DFT results

According to ωB97M-V//ωB97X-D3(BJ), the gas-phase dissociative electron attachment e⁻ + GaH2(NHMe) → GaH2 + NHMe⁻ (remark: not checked against measurements) has a thermochemical threshold energy at 0 K of 3.27 eV. At the CCSD(T)//ωB97X-D3(BJ) level, the gas-phase dissociative ionization e⁻ + AlMe(OH) → Al(OH) + CH3⁺ + 2 e⁻ (remark: not checked against measurements) shows a thermochemical threshold energy at 0 K of 11.17 eV. According to r²SCAN-D4//ωB97X-D3(BJ), the gas-phase dissociative electron attachment e⁻ + MeOCH2CH2OMe → CH3OCH2CH2OCH2 + H⁻ (parent molecule: 1,2-dimethoxyethane) (remark: not checked against measurements) has a thermochemical threshold energy at 0 K of 3.19 eV. At the PBE0-D3(BJ)//ωB97X-D3(BJ) level, the gas-phase dissociative electron attachment e⁻ + CH2(SiH3)2 → SiH3CH2SiH2 + H⁻ (parent molecule: 1,3-disilapropane) (remark: not checked against measurements) shows a thermochemical threshold energy at 0 K of 3.11 eV. According to CCSD(T)//ωB97X-D3(BJ), the polar dissociation of an isolated GeBrI2 molecule to GeBrI⁺ and I⁻ by electron impact (remark: not checked against measurements) has a thermochemical threshold energy at 0 K of 7.22 eV. According to ωB97M-V//ωB97X-D3(BJ), the gas-phase ion-pair formation e⁻ + Ir(MeCp)(CO)2 → Ir(MeCp)(CO)⁻ + CO⁺ + e⁻ (remark: not checked against measurements) has a thermochemical threshold energy at 0 K of 15.53 eV. At the CCSD(T)//ωB97X-D3(BJ) level, the gas-phase dissociative ionization e⁻ + NSi2H6 → SiH3NSiH2 + H⁺ + 2 e⁻ (parent molecule: disilylaminyl radical) (remark: not checked against measurements) shows a thermochemical threshold energy at 0 K of 15.26 eV. According to ωB97M-V//ωB97X-D3(BJ), the electron-attachment-induced fragmentation of vapor-phase ZrI3 into ZrI2⁻ and neutral I (remark: not checked against measurements; includes a large, rough spin-orbit shift; a ground state's spin is unsure) has a thermochemical threshold energy at 0 K of 1.85 eV.